According to r²SCAN, perovskite SrCrO3 has a nearest-neighbour bond length d(Cr–O) of 1.91 Å and a nearest-neighbour bond length d(Sr–O) of 2.69 Å.

At the r²SCAN level, Zn2GaPN4 [I-4] shows a nearest-neighbour bond length d(P–N) of 1.66 Å, a nearest-neighbour bond length d(Ga–N) of 1.93 Å and a nearest-neighbour bond length d(Zn–N) of 2.02 Å.